Calculated properties

- gaseous NiCl, name: nickel monochloride: ωB97M-V//ωB97X-D3(BJ) (remark: a ground state's spin is unsure) contribution of nickel 4s atomic orbitals to the molecular orbital holding the excess electron in the relaxed anion 70 %, contribution of chlorine 3p atomic orbitals to the molecular orbital holding the excess electron in the relaxed anion 10 %, portion of the geometry-optimised anion's extra-electron orbital falling outside the shells occupied in the free atoms 16 %, root-mean-square radius of the excess electron's orbital at the optimized anion geometry 2.1 angstrom
- gaseous Ni(O2CH), name: (formato)nickel: ωB97M-V//ωB97X-D3(BJ) (remark: a ground state's spin is unsure) contribution of nickel 4s atomic orbitals to the molecular orbital holding the excess electron in the relaxed anion 72 %, contribution of oxygen 2p atomic orbitals to the molecular orbital holding the excess electron in the relaxed anion 6 %, portion of the geometry-optimised anion's extra-electron orbital falling outside the shells occupied in the free atoms 18 %, root-mean-square radius of the excess electron's orbital at the optimized anion geometry 2.1 angstrom
- gaseous Ni(PF3), name: (trifluorophosphine)nickel: ωB97M-V//ωB97X-D3(BJ) contribution of nickel 4s atomic orbitals to the molecular orbital holding the excess electron in the relaxed anion 55 %, contribution of phosphorus 3s atomic orbitals to the molecular orbital holding the excess electron in the relaxed anion 11 %, contribution of nickel 3d atomic orbitals to the molecular orbital holding the excess electron in the relaxed anion 5 %, portion of the geometry-optimised anion's extra-electron orbital falling outside the shells occupied in the free atoms 28 %, root-mean-square radius of the excess electron's orbital at the optimized anion geometry 2.3 angstrom